DFT results

## Ir3Ge2 (P-3m1)
r2SCAN-L results
density of electronic states g(E) within roughly 0.4 eV on either side of the Fermi level: 0.253 states/eV per atom

## Ir2TiHf (Pmma), 2 + 2 superlattice
SevenNet-l3i5 (machine-learned potential) results
polycrystalline shear modulus in the Voigt-Reuss-Hill approximation: 50.26 GPa
VRH-averaged elastic modulus E: 140.1 GPa
Poisson's ratio (Voigt–Reuss–Hill average): 0.394
speed of sound (longitudinal, polycrystalline): 4.310 km s⁻¹
S-wave velocity of the polycrystalline material: 1.804 km s⁻¹
θD^el: 239.0 K

## LaCeCu2Si2 (P-6m2), 2 + 2 superlattice
MACE-MPA-0 (machine-learned potential) results
heat of formation: -0.59 eV per atom

## In3AgSbAsSe2 (Pmm2), 1 + 1 superlattice
r²SCAN results
ρ: 5.591 g/cm³
mean nearest-neighbour (NN) spacing: 2.673 Å
lattice parameter along the a axis: 4.398 Å
lattice constant b: 4.399 Å
unit-cell edge length c: 12.39 Å
Sb–neighbour distance averaged over the 4 closest atoms: 2.790 Å

## Sn2Ir2Li (Pmmn)
GGA-PBEsol results
density of electronic states g(E) within roughly 0.4 eV on either side of the Fermi level: 0.410 states/eV per atom

## BiPdRhLaAs (P4/nmm)
MACE-MPA-0 (machine-learned potential) results
heat of formation: -0.82 eV per atom

## SnGeO4 (Cmmm)
GGA-PBEsol results
heat of formation: -1.74 eV per atom

## MgLaCu2 (P63/mmc)
SevenNet-0 (machine-learned potential) results
V/N: 20.7 A^3/atom

## Ga2RuNiSc2 (Pmma), 1 + 1 superlattice
r²SCAN results
Ni–neighbour distance averaged over the 12 closest atoms: 2.762 Å

## Al2InGd (P4/mmm)
optB88-vdW+U results
magnetization M: 1.78 μ_B/atom

## TiBr2I2 (Cmmm)
r2SCAN+D3(BJ) results
computed energy band gap: 0.46 eV

## CrMnB2 (P2/c), 2 + 2 superlattice
GGA-PBEsol results
Cr–neighbour distance averaged over the 7 closest atoms: 2.157 Å
Mn–neighbour distance averaged over the 7 closest atoms: 2.141 Å

## CuPdTe2Se2 (P2/m), 1 + 1 superlattice
SevenNet-0 (machine-learned potential) results
V/N: 22.3 A^3/atom

## dysprosium trihydride (DyH3) (P63/mmc)
GGA-PBEsol results
magnetization M: 1.22 μ_B/atom

## CoScBC (Pmm2), 2 + 2 superlattice
GGA-PBEsol results
ρ: 4.923 g/cm³
mean nearest-neighbour (NN) spacing: 1.841 Å
lattice parameter along the a axis: 3.201 Å
lattice constant b: 4.578 Å
unit-cell edge length c: 11.66 Å
mean shortest distance from C to any other atom: 1.382 Å

## AlPdCaSi (R3m)
PET-OMat-S (machine-learned potential) results
bulk elastic modulus: 68 GPa